## ordered Nb$_{0.5}$Ta$_{0.5}$Al$_{5}$ (No. 149)
DFT (PBEsol) results
minimum optical phonon frequency ω$_{min}$ at the Γ point (imaginary modes negative): 114.8 cm⁻¹
ρ$_{ab}$ (phonon-limited, 300 K): 64.64 μΩ-cm
c-axis ρ$_{e}$-ph at room temperature: 51.38 μΩ-cm
electron-phonon coupling parameter: 0.777
electronic mean free path at room temperature: 3.572 nm

## In$_{2}$CuAgSe$_{4}$ (No. 82)
PET-OMAD-S (machine-learned potential) results
minimum optical phonon frequency ω$_{min}$ at the Γ point (imaginary modes negative): 33.69 cm⁻¹